DFT results

AcHO2 (P21), (100) surface, 8.5 Å film
functional: HISS
EA: 0.95 eV

HfN4Nb2Zr (P-6m2), C replacing N (C_{N}) (next to 3 Nb and 3 Zr), site fraction 1/16
functional: BEEF-vdW
substitutional energy: 1.16 eV

AlNi2V (Fm-3m), Zn replacing Al (Zn_{Al}), site fraction 1/8
functional: GGA-PBEsol
density of states within about 0.4 eV of the Fermi energy: 1.057 states/eV per atom

AgAu8Pd2(001) surface (C2/m), 12.3 Å thick layer
functional: r²SCAN
WF: 4.90 eV

CaO6SrTi2 (I-42m), neutral vacant Ca site (Va_{Ca}), 40-atom supercell
functional: GGA-PBEsol
net spin magnetization integrated over the cell: 0.005 μ_B
maximum atom-resolved spin moment: 0.000 μ_B

Ba2Pd3AgIn4 (C222)
functional: AM05
density of states within about 0.4 eV of the Fermi energy: 0.592 states/eV per atom

Se10Sn3Zr2 (C2/m)
functional: PET-OMat-S+D3(BJ) (machine-learned potential)
ΔHf: -0.74 eV/atom

Au2GaZr, (110)-cut slab, ≈9-Å-thick layer
functional: r²SCAN
density of states within about 0.2 eV of the Fermi energy: 0.642 states/eV per atom